DFT results

Crystal  Space group  System  Theory  Remark  Principal value of A(¹⁹F) with the smallest magnitude [MHz]  Middle-magnitude ¹⁹F HFC tensor principal component [MHz]  ¹⁹F principal hyperfine coupling constant (largest in magnitude) [MHz]  Core contribution to the ¹⁹F Fermi-contact hyperfine coupling [MHz]
HfSiO4  I41/amd  F on O's site next to Y on Hf's site, charge +1, spin 1/2, about Cs symmetry, nucleus: F with 1 Si at 1.66 Å, 1 Y at 2.30 Å and 1 Hf at 2.51 Å, part of the defect, 4.33 Å from the atom with the most spin  HSE06 hybrid DFT  in a test radical the isotropic part was over 25% off the all-electron value  1.11  -1.19  -1.34  0.08
wurtzite GaN  P63mc  Fe on Ga's site next to interstitial F, charge -1, spin 5/2, about Cs symmetry, nucleus: F with 1 Fe at 1.95 Å and 2 Ga at 1.99 Å, part of the defect, 1.95 Å from the atom with the most spin  HSE06 hybrid DFT  in a test radical the isotropic part was over 25% off the all-electron value  43.7  44.1  128  -17.1
baddeleyite (zirconia)  -  Y–F complex (Y_Zr–F_O), charge +1, spin 1/2, on the O site with 3 Zr at a mean 2.09 Å, about C1 symmetry, nucleus: F with 2 Zr at 2.13 to 2.29 Å and 1 Y at 2.23 Å, part of the defect, 2.82 Å from the atom with the most spin  HSE06 hybrid DFT  in a test radical the isotropic part was over 25% off the all-electron value  -2.59  -2.90  16.7  -2.88
rutile titanium dioxide  -  F–F complex (F_O–F_O), charge +1, spin 1/2, about C1 symmetry, nucleus: F with 3 Ti at 2.12 to 2.14 Å, part of the defect, 6.78 Å from the atom with the most spin  HSE06 hybrid DFT  this charge is never the stable one; in a test radical the isotropic part was over 25% off the all-electron value  -0.20  -0.33  0.49  0.01